LAK on r2SCAN geometries gives an In atom (bonded to 6 O; 3.76 Å from the defect) at interstitial H (charge -1; as a hydroxyl; nearest metals In at 2.6 Å, In at 2.6 Å, In at 2.8 Å, In at 2.9 Å and In at 3.0 Å) in amorphous In2O3 (remark: such values missed their lab check, which had only other elements; a learned potential made the glass; it may ionize in a larger cell; metals trap two of the electrons, and in HSE06 such forms are almost never as stable as charge +1; includes a lasting rearrangement of the glass) a quadrupole coupling C_Q of ¹¹⁵In of 215 MHz.